Calculated properties

crystal  system  functional  result
the second intermediate in the aqueous cleavage of the Si-O bond of Si(OH)3-OSi(OH)3 (a cluster model of SiO2) by water (helped by H2SO4)  3 further explicit waters, etchant at 1 mol/L, its parts already together, associative path; at this point: adduct  ωB97M-V/SMD//B3LYP-D4  Si-O Wiberg bond order (bond to the leaving group) 0.35; intrinsic atomic orbital charge on the central Si 1.89 e; intrinsic atomic orbital charge on the leaving O -0.85 e
fourth transition state in the aqueous cleavage of the Si-O bond of Si(OH)3-OSi(OH)3 (a cluster model of SiO2) by HF with H3O⁺  3 further explicit waters, etchant at 1 mol/L, its parts already together, associative path; at this point: Si-O breaks  ωB97M-V/SMD//B3LYP-D4  Si-O Wiberg bond order (bond to the leaving group) 0.22; intrinsic atomic orbital charge on the central Si 1.97 e; intrinsic atomic orbital charge on the leaving O -0.86 e
third transition state in the aqueous cleavage of the Si-O bond of SiF3-OSO2OH (a cluster model of SiO2 in sulfuric acid) by water (helped by H3PO4)  3 further explicit waters, etchant at 1 mol/L, associative path; at this point: H transfer  ωB97M-V/SMD//B3LYP-D4  Si-O Wiberg bond order (bond to the leaving group) 0.45; intrinsic atomic orbital charge on the central Si 1.95 e; intrinsic atomic orbital charge on the leaving O -0.93 e
first transition state in the aqueous cleavage of the Si-O bond of Si(OH)3-OB(OH)2 (a cluster model of borosilicate glass) by HF2⁻  3 further explicit waters, etchant at 1 mol/L, associative path; at this point: Si-F forms  ωB97M-V/SMD//B3LYP-D4  Si-O Wiberg bond order (bond to the leaving group) 0.62; intrinsic atomic orbital charge on the central Si 1.92 e; intrinsic atomic orbital charge on the leaving O -0.89 e; Si-F Wiberg bond order (forming bond) 0.23
second saddle point along the reaction path for Si–O bond rupture by H$_{3}$PO$_{4}$ in water-solvated Si(OH)$_{2}$F-OSi(OH)$_{3}$ (cluster model for SiO$_{2}$)  3 further explicit waters, etchant at 1 mol/L, associative path; at this point: H transfer  ωB97M-V/SMD//B3LYP-D4  Si-O Wiberg bond order (bond to the leaving group) 0.44; intrinsic atomic orbital charge on the central Si 1.93 e; intrinsic atomic orbital charge on the leaving O -0.93 e
second transition state in the aqueous cleavage of the Si-O bond of Si(CH2SiH3)(OH)2-OSiH3 (a cluster model of a low-k film or a silane's monolayer) by F⁻  3 further explicit waters, etchant at 1 mol/L, associative path; at this point: Si-O breaks  ωB97M-V/SMD//B3LYP-D4  Si-O Wiberg bond order (bond to the leaving group) 0.21; intrinsic atomic orbital charge on the central Si 1.84 e; intrinsic atomic orbital charge on the leaving O -1.03 e
first transition state in the aqueous cleavage of the Si-O bond of Si(OH)3-OGa(OH)2(H2O) (a cluster model of a silicate of Ga) by F⁻  3 further explicit waters, etchant at 1 mol/L, associative path; at this point: Si-F forms  ωB97M-V/SMD//B3LYP-D4  Si-O Wiberg bond order (bond to the leaving group) 0.59; intrinsic atomic orbital charge on the central Si 1.92 e; intrinsic atomic orbital charge on the leaving O -0.85 e; Si-F Wiberg bond order (forming bond) 0.17
fourth intermediate in the aqueous cleavage of the Si-O bond of Si(NH2)2(OH)-OSiH3 (a cluster model of silicon oxynitride) by acid hydrolysis with H3O⁺  3 further explicit waters, etchant at 1 mol/L, associative path; at this point: adduct  ωB97M-V/SMD//B3LYP-D4  Si-O Wiberg bond order (bond to the leaving group) 0.60; intrinsic atomic orbital charge on the central Si 1.80 e; intrinsic atomic orbital charge on the leaving O -1.03 e
first intermediate in the aqueous cleavage of the Si-O bond of SiF3-OSi(OSiH3)3 (a cluster model of SiO2) by acid hydrolysis with H3O⁺  3 further explicit waters, etchant at 1 mol/L, associative path; at this point: adduct  ωB97M-V/SMD//B3LYP-D4  Si-O Wiberg bond order (bond to the leaving group) 0.69; intrinsic atomic orbital charge on the central Si 2.05 e; intrinsic atomic orbital charge on the leaving O -1.01 e
first transition state in the aqueous cleavage of the Si-O bond of Si(CH2Cl)(OH)2-OSiH3 (a cluster model of a low-k film or a silane's monolayer) by water  3 further explicit waters, in pure water, associative path; at this point: Si-O forms and 2 H transfers  ωB97M-V/SMD//B3LYP-D4  Si-O Wiberg bond order (bond to the leaving group) 0.54; intrinsic atomic orbital charge on the central Si 1.77 e; intrinsic atomic orbital charge on the leaving O -1.04 e; Si-O Wiberg bond order (forming bond) 0.53
intermediate 1 in the scission of the Si-O bond of SiO$_{2}$ (cluster model Si(OH)$_{2}$F-OSiH$_{3}$) by HF in an aqueous medium  3 further explicit waters, etchant at 1 mol/L, associative path; at this point: adduct  ωB97M-V/SMD//B3LYP-D4  Si-O Wiberg bond order (bond to the leaving group) 0.68; intrinsic atomic orbital charge on the central Si 1.95 e; intrinsic atomic orbital charge on the leaving O -1.02 e
second intermediate in the aqueous cleavage of the Si-O bond of Si(OSiH3)F2-OSiH3 (a cluster model of SiO2) by water (helped by ethylenediamine)  3 further explicit waters, etchant at 1 mol/L, associative path; at this point: adduct  ωB97M-V/SMD//B3LYP-D4  Si-O Wiberg bond order (bond to the leaving group) 0.68; intrinsic atomic orbital charge on the central Si 1.92 e; intrinsic atomic orbital charge on the leaving O -1.02 e
second intermediate in the aqueous cleavage of the Si-O bond of Si(OH)3-OAl(OH)2(H2O) (a cluster model of a silicate of Al) by acid hydrolysis with H3O⁺  3 further explicit waters, etchant at 1 mol/L, associative path; at this point: adduct  ωB97M-V/SMD//B3LYP-D4  Si-O Wiberg bond order (bond to the leaving group) 0.36; intrinsic atomic orbital charge on the central Si 1.90 e; intrinsic atomic orbital charge on the leaving O -0.86 e
the first intermediate in the aqueous cleavage of the Si-O bond of SiF3-OB(OH)3⁻ (a cluster model of borosilicate glass) by H3PO4  3 further explicit waters, etchant at 1 mol/L, associative path; at this point: adduct  ωB97M-V/SMD//B3LYP-D4  Si-O Wiberg bond order (bond to the leaving group) 0.72; intrinsic atomic orbital charge on the central Si 2.01 e; intrinsic atomic orbital charge on the leaving O -0.92 e
second transition state in the aqueous cleavage of the Si-O bond of Si(OSiH3)3-OH (a cluster model of SiO2) by HF2⁻ with NH4⁺  3 further explicit waters, etchant at 1 mol/L, its parts already together, associative path; at this point: H transfer  ωB97M-V/SMD//B3LYP-D4  Si-O Wiberg bond order (bond to the leaving group) 0.48; intrinsic atomic orbital charge on the central Si 1.90 e; intrinsic atomic orbital charge on the leaving O -0.76 e
intermediate in the aqueous cleavage of the Si-O bond of Si(CH3)3-OSiH3 (a cluster model of a low-k organosilicate) by water (helped by H2SO4)  3 further explicit waters, etchant at 1 mol/L, its parts already together, associative path; at this point: adduct  ωB97M-V/SMD//B3LYP-D4  Si-O Wiberg bond order (bond to the leaving group) 0.30; intrinsic atomic orbital charge on the central Si 1.50 e; intrinsic atomic orbital charge on the leaving O -0.85 e
first intermediate in the aqueous cleavage of the Si-O bond of Si(CH2Cl)(OH)2-OSiH3 (a cluster model of a low-k film or a silane's monolayer) by HF with H3O⁺  3 further explicit waters, etchant at 1 mol/L, its parts already together, associative path; at this point: adduct  ωB97M-V/SMD//B3LYP-D4  Si-O Wiberg bond order (bond to the leaving group) 0.71; intrinsic atomic orbital charge on the central Si 1.83 e; intrinsic atomic orbital charge on the leaving O -1.01 e; Si-F Wiberg bond order (new bond) 0.51
first transition state in the aqueous cleavage of the Si-O bond of SiF2-O in the ring SiF2O(SiH2O)4 (a cluster model of SiO2) by HF  3 further explicit waters, etchant at 1 mol/L, associative path; at this point: Si-F forms and H transfer  ωB97M-V/SMD//B3LYP-D4  Si-O Wiberg bond order (bond to the leaving group) 0.74; intrinsic atomic orbital charge on the central Si 2.03 e; intrinsic atomic orbital charge on the leaving O -1.01 e; Si-F Wiberg bond order (forming bond) 0.16
first intermediate in the aqueous cleavage of the Si-O bond of Si(CH=CH2)(OH)2-OSiH3 (a cluster model of a low-k film or a silane's monolayer) by HF  3 further explicit waters, etchant at 1 mol/L, associative path; at this point: adduct  ωB97M-V/SMD//B3LYP-D4  Si-O Wiberg bond order (bond to the leaving group) 0.48; intrinsic atomic orbital charge on the central Si 1.80 e; intrinsic atomic orbital charge on the leaving O -0.99 e; Si-F Wiberg bond order (new bond) 0.46
second transition state in the aqueous cleavage of the Si-O bond of Si(OH)2-O in the ring Si(OH)2O(Si(OH)2O)2 (a cluster model of strained SiO2) by water (helped by H3PO4)  3 further explicit waters, etchant at 1 mol/L, associative path; at this point: Si-O breaks and 3 H transfers  ωB97M-V/SMD//B3LYP-D4  Si-O Wiberg bond order (bond to the leaving group) 0.41; intrinsic atomic orbital charge on the central Si 1.89 e; intrinsic atomic orbital charge on the leaving O -0.90 e
second transition state in the aqueous cleavage of the Si-O bond of SiF3-OAs(OH)2 (a cluster model of arsenic-doped oxide) by water  3 further explicit waters, in pure water, associative path; at this point: H transfer  ωB97M-V/SMD//B3LYP-D4  Si-O Wiberg bond order (bond to the leaving group) 0.71; intrinsic atomic orbital charge on the central Si 2.01 e; intrinsic atomic orbital charge on the leaving O -0.96 e
third transition state in the aqueous cleavage of the Si-O bond of Si(OH)3-OB(OH)2 (a cluster model of borosilicate glass) by HF  3 further explicit waters, etchant at 1 mol/L, associative path; at this point: Si-O breaks  ωB97M-V/SMD//B3LYP-D4  Si-O Wiberg bond order (bond to the leaving group) 0.22; intrinsic atomic orbital charge on the central Si 1.97 e; intrinsic atomic orbital charge on the leaving O -0.72 e
TS2 structure for aqueous-phase Si–O scission of Si(OH)$_{3}$-OSi(OH)$_{3}$ (a molecular model of SiO$_{2}$) by the OH⁻ anion  3 further explicit waters, etchant at 1 mol/L, associative path; at this point: Si-O breaks  ωB97M-V/SMD//B3LYP-D4  Si-O Wiberg bond order (bond to the leaving group) 0.25; intrinsic atomic orbital charge on the central Si 1.89 e; intrinsic atomic orbital charge on the leaving O -1.05 e
second intermediate in the aqueous cleavage of the Si-O bond of SiF2-O in the ring SiF2O(SiH2O)4 (a cluster model of SiO2) by HF2⁻  3 further explicit waters, etchant at 1 mol/L, associative path; at this point: adduct  ωB97M-V/SMD//B3LYP-D4  Si-O Wiberg bond order (bond to the leaving group) 0.47; intrinsic atomic orbital charge on the central Si 1.94 e; intrinsic atomic orbital charge on the leaving O -0.97 e
third transition state in the aqueous cleavage of the Si-O bond of Si(OSiH3)3-OH (a cluster model of SiO2) by water  3 further explicit waters, in pure water, associative path; at this point: H transfer  ωB97M-V/SMD//B3LYP-D4  Si-O Wiberg bond order (bond to the leaving group) 0.55; intrinsic atomic orbital charge on the central Si 1.87 e; intrinsic atomic orbital charge on the leaving O -0.75 e
first intermediate in the aqueous cleavage of the Si-O bond of Si(OH)F2-OSiH3 (a cluster model of SiO2) by water (helped by acetic acid)  3 further explicit waters, etchant at 1 mol/L, associative path; at this point: adduct  ωB97M-V/SMD//B3LYP-D4  Si-O Wiberg bond order (bond to the leaving group) 0.70; intrinsic atomic orbital charge on the central Si 1.98 e; intrinsic atomic orbital charge on the leaving O -1.03 e
third transition state in the aqueous cleavage of the Si-O bond of Si(OSiH3)3-OH (a cluster model of SiO2) by HF with acetic acid  3 further explicit waters, etchant at 1 mol/L, its parts already together, associative path; at this point: Si-O breaks  ωB97M-V/SMD//B3LYP-D4  Si-O Wiberg bond order (bond to the leaving group) 0.21; intrinsic atomic orbital charge on the central Si 1.95 e; intrinsic atomic orbital charge on the leaving O -0.74 e
first intermediate in the aqueous cleavage of the Si-O bond of Si(OH)-O at a corner of the prism Si6O9, on the edge between its two triangles, whose other corners bear H (a cluster model of SiO2) by water (helped by H3PO4)  3 further explicit waters, etchant at 1 mol/L, associative path; at this point: adduct  ωB97M-V/SMD//B3LYP-D4  Si-O Wiberg bond order (bond to the leaving group) 0.66; intrinsic atomic orbital charge on the central Si 1.87 e; intrinsic atomic orbital charge on the leaving O -1.00 e
second transition state in the aqueous cleavage of the Si-O bond of Si(OH)2-O in the ring Si(OH)2O(Si(OH)2O)2 (a cluster model of strained SiO2) by acid hydrolysis with H3O⁺  3 further explicit waters, etchant at 1 mol/L, associative path; at this point: H transfer  ωB97M-V/SMD//B3LYP-D4  Si-O Wiberg bond order (bond to the leaving group) 0.42; intrinsic atomic orbital charge on the central Si 1.90 e; intrinsic atomic orbital charge on the leaving O -0.90 e
the third transition state in the aqueous cleavage of the Si-O bond of Si(OH)F2-OSiH3 (a cluster model of SiO2) by H3PO4  3 further explicit waters, etchant at 1 mol/L, associative path; at this point: Si-O breaks  ωB97M-V/SMD//B3LYP-D4  Si-O Wiberg bond order (bond to the leaving group) 0.20; intrinsic atomic orbital charge on the central Si 2.02 e; intrinsic atomic orbital charge on the leaving O -0.88 e
second saddle point along the reaction path for Si–O bond rupture by H$_{3}$PO$_{4}$ in water-solvated SiF$_{3}$-OSi(OH)$_{2}$F (cluster model for SiO$_{2}$)  3 further explicit waters, etchant at 1 mol/L, associative path; at this point: Si-O forms  ωB97M-V/SMD//B3LYP-D4  Si-O Wiberg bond order (bond to the leaving group) 0.61; intrinsic atomic orbital charge on the central Si 2.02 e; intrinsic atomic orbital charge on the leaving O -1.03 e; Si-O Wiberg bond order (forming bond) 0.06
the fourth transition state in the aqueous cleavage of the Si-O bond of Si(OH)F2-OSiH3 (a cluster model of SiO2) by HO2⁻ (keeping its O-O bond)  3 further explicit waters, etchant at 1 mol/L, associative path; at this point: Si-O breaks  ωB97M-V/SMD//B3LYP-D4  Si-O Wiberg bond order (bond to the leaving group) 0.21; intrinsic atomic orbital charge on the central Si 1.91 e; intrinsic atomic orbital charge on the leaving O -0.86 e